DFT results

Formula  Case  Method  Remark  C_Q (e²qQ/h) of ¹¹⁵In [MHz]  EFG asymmetry parameter η
amorphous InGaZnO4 (cooled at 270 K/ps)  In atom (bonded to 5 O; 3.46 Å from the defect) at an O vacancy holding one H (charge +1; as H on metal; the missing O was bonded to 2 In and 2 Zn; nearest metals Zn at 1.7 Å, Zn at 2.0 Å, In at 2.1 Å, In at 3.0 Å and In at 3.5 Å)  r2SCAN  such values missed their lab check, which had only other elements; a learned potential made the glass  -224  0.78